evGW0 run on Cd3TeS2 (space group #43) finished: computed VBM–CBM gap = 2.03 eV
DFT-HSE06 run on In2SnS (space group I-42d) finished: computed VBM–CBM gap = 0.24 eV
DD-r²SCANH with spin-orbit coupling run on BaSr4O5 (space group #12) finished: computed VBM–CBM gap = 5.60 eV
HSE06+D3 run on GaP finished: computed VBM–CBM gap = 2.22 eV; vs experimental value: band gap 2.2 eV